DFT results

Task: estimate the r2SCAN+rVV10 result for GeN₈Si₄Zr (Pm, monoclinic) (remark: doubtful: it includes the strain energy of another functional's geometry).
Answer: excess enthalpy over a mechanical mixture of Pm GeSi₂N₄ and Pm ZrSi₂N₄ 31.06 meV atom⁻¹